Simulation summary

* Pd₃Ti₃Si₂Ge [P6̄]: RPA@r2SCAN energy of mixing from TiPdGe and TiPdSi in the P-62m structure 0.507 meV/atom